Computed values

We ran DFT-r2SCAN on AlGaMgS4 (R3m, #160) and found that its volume is 20.4 Å3/atom.